NiSi26C27 (F-43m, cubic), (10-11) facet / DFT (r2SCAN) / surface energy γ: 3.12 J m⁻²
chalcopyrite MgSnAs2 (I-42d) / the Wannier-Mott model (on r2SCAN's masses and permittivity) (remark: by the Wannier-Mott model) / calculated binding energy of the exciton associated with the optical gap: 0.01 eV
Y5Ga2Bi2 (Cmce, orthorhombic) / DFT (r2SCAN) / ρ: 6.69 g/cc / signed distance to the hull of all other phases (positive above): -26 meV per atom / cohesion energy: 4.32 eV/atom / electronic DOS g(E_F): 0.25 per eV per atom
Hf2AgN (Cmcm) / DFT (r2SCAN) / bulk elastic modulus: 160 GPa
Ta2V3Mn (R-3m, rhombohedral) / DFT (r2SCAN) / E_form: -0.19 eV/atom
ZnMnSi2O6 (C2/c, monoclinic) / r2SCAN+rVV10 / E_form: -2.57 eV/atom
La5Sn2Ge (Pbam, orthorhombic) / r2SCAN+rVV10 / E_form: -0.85 eV/atom
Tb2OsAl4Si2 (I4/mmm), (001) surface / DFT (r2SCAN) / E_ads of OH (r2SCAN): -1.27 eV / meta-GGA (r2SCAN) adsorption energy for *Cl: -2.05 eV / r2SCAN adsorption energy of Cl relative to that of OH: -0.78 eV
Ti4AgGaC2 (P-6m2, hexagonal) / DFT (r2SCAN) / mean atomic volume: 13.9 Å³ per atom
MnSiF6 (R-3, rhombohedral), neutral silicon monovacancy, Si-rich / DFT (r2SCAN) / formation energy: 12.30 eV
Ta4H3Se2S6 (P-6m2), (10-16) surface / DFT (r2SCAN) (remark: may be polar) / surface energy γ: 0.97 J m⁻²
CuGa3(NO2)4(NO3)16 (C2), (010) surface / r2SCAN+rVV10 / surface energy γ: 0.22 J m⁻²